Computed values

With r2SCAN-D4//ωB97X-D3(BJ), we obtain for the gas-phase ion-pair formation e⁻ + BHMeCl → BHMe⁺ + Cl⁻ + e⁻ (remark: not checked against measurements) a thermochemical threshold energy at 0 K of 8.80 eV.
Calculations on the gas-phase dissociative ionization e⁻ + TiCl4(NH3) → TiCl3(NH3)⁺ + Cl + 2 e⁻ with B2GP-PLYP-D3(BJ)//ωB97X-D3(BJ) (remark: not checked against measurements) yield a thermochemical threshold energy at 0 K of 10.56 eV.
With PBE0-D3(BJ)//ωB97X-D3(BJ), we obtain for the gas-phase dissociative ionization e⁻ + SnMeCl3 → SnCl3⁺ + CH3 + 2 e⁻ (remark: not checked against measurements) a thermochemical threshold energy at 0 K of 11.50 eV.
With r2SCAN-D4//ωB97X-D3(BJ), we obtain for the RhHCl + H⁻ channel of DEA to gaseous RhH₂Cl (remark: not checked against measurements; a species has a lower, rearranged form) a thermochemical threshold energy at 0 K of 2.15 eV.
Calculations on the gas-phase dissociative electron attachment e⁻ + Ge(OH)(dmamp) → Ge(OH) + dmamp⁻ (dmamp: 1-dimethylamino-2-methyl-2-propoxo) with ωB97M-V//ωB97X-D3(BJ) (remark: not checked against measurements) yield a thermochemical threshold energy at 0 K of 2.56 eV.
With r2SCAN-D4//ωB97X-D3(BJ), we obtain for H-atom loss on electron ionization of gaseous SeH(CF₃) (products: Se(CF₃)⁺ + H + 2 e⁻) (remark: not checked against measurements) a thermochemical threshold energy at 0 K of 13.14 eV.
With r2SCAN-D4//ωB97X-D3(BJ), we obtain for the reaction GeCl₃(OH)(g) + e⁻ → GeCl₂(OH)⁻(g) + Cl(g) (remark: not checked against measurements) a thermochemical threshold energy at 0 K of 0.40 eV.
Calculations on the gas-phase dissociative electron attachment e⁻ + NEt3 → CH3CH2N(CH2)CH2CH3⁻ + CH3 (parent molecule: triethylamine) with B2GP-PLYP-D3(BJ)//ωB97X-D3(BJ) (remark: not checked against measurements) yield a thermochemical threshold energy at 0 K of 3.50 eV.
With B2GP-PLYP-D3(BJ)//ωB97X-D3(BJ), we obtain for the gas-phase ion-pair formation e⁻ + AsEt → As⁻ + C2H5⁺ + e⁻ (remark: not checked against measurements) a thermochemical threshold energy at 0 K of 9.57 eV.
Calculations on the gas-phase dissociative electron attachment e⁻ + Al(allyl)Me2 → AlMe2 + allyl⁻ with CCSD(T)//ωB97X-D3(BJ) (remark: not checked against measurements) yield a thermochemical threshold energy at 0 K of 2.49 eV.
Calculations on gas-phase HfCl₂⁺ production via e⁻ + HfCl₂(NH₃) → HfCl₂⁺ + NH₃ + 2e⁻ with r2SCAN-D4//ωB97X-D3(BJ) (remark: not checked against measurements) yield a thermochemical threshold energy at 0 K of 8.28 eV.
With B2GP-PLYP-D3(BJ)//ωB97X-D3(BJ), we obtain for the gas-phase ion-pair formation e⁻ + In(CH2tBu)Cl2 → In(CH2tBu)Cl⁺ + Cl⁻ + e⁻ (remark: not checked against measurements) a thermochemical threshold energy at 0 K of 6.90 eV.